First-principles data

The band of the Si-O stretch of OH bonded to Hf and Si (mixed with the torsion of OH bonded to Si; 2 modes per cell) at the reacting site before the step Hf-O-H* + SiH3(NiPr2) → Hf-O-SiH3* + HNiPr2 (earlier: HfCl4 binds at O-H and loses Cl as HCl, then H2O replaces the grafted group's Cl with OH, releasing HCl (three times)) on α-cristobalite SiO₂(101) slab bearing 4.9 single silanols (≡Si-OH) per square nanometer of surface (cell covering 1.6 square nanometres) was studied in DFT-PBEsol (remark: not checked against measurements), where its infrared intensity (per cell, field normal to the surface) equals 43 km/mol.